Computed values

MoO2(acac)2 adsorbed on Mo(321), acac: acetylacetonate
functional: r²SCAN+rVV10//rev-vdW-DF2
remark: the same calculation in rev-vdW-DF2 missed its lab check; some starts fell apart, so it may be short-lived
adsorption energy E_ads (negative = bound): -7.63 eV
formation energy ΔEf with respect to solid molybdenum and gaseous CH4, H2O and H2: 4.14 eV

AlEt3 adsorbed on bare α-quartz SiO2(0001), closed by siloxane bridges, molecularly adsorbed at 0.70 per nm²
functional: r²SCAN+rVV10
remark: not checked against measurements; counts from the monomer, though the vapour can be largely dimers
adsorption energy (negative if bound): -0.68 eV

AlI3 adsorbed on the Al/Ir termination of IrAl(110)
functional: rev-vdW-DF2
remark: this method missed its lab check
adsorption energy E_ads (negative = bound): -3.26 eV
formation energy relative to Al(s), HI(g) and H2(g): -5.98 eV

benzene adsorbed on diamond(100)-(2×1), with one H on each dimer atom, molecularly adsorbed at 0.99 per nm²
functional: RPBE-D3//r²SCAN+rVV10
remark: not checked against measurements
adsorption energy (negative if bound): -0.38 eV